formula  symmetry  case  functional  remark  result
tetragonal Ag2AlBSe4(1 0 0)  No. 82  5.8 Å thin film  HSE03  -  electron affinity 4.26 eV
In2PBi  I-42d  -  r2SCAN+SOC  -  volume 31.5 Å³/atom
BiSBr  P21/m  sheet, 3 layers  rVV10  -  ionization energy 6.56 eV
trigonal Zn2InSb2(11-20)  No. 164  6.5 Å thin film  DFT-HSE06  -  calculated band gap 0.00 eV
orthorhombic CsI2Br  No. 62  -  HSEsol  -  calculated band gap 2.82 eV
rhombohedral Bi2S2Se  No. 166  atomically thin sheet, thickness of 2 layers  r2SCAN+D3(BJ)  -  electron affinity 5.20 eV
tetragonal La10Ag8ZnCu  No. 139  -  DFT-r2SCAN  -  formation energy -0.25 eV/atom
tetragonal MgYPd2(1 1 0)  No. 123  7.1 Å thin film  DFT (LDA)  doubtful: it includes the strain energy of another functional's geometry  surface energy 1.33 J/m2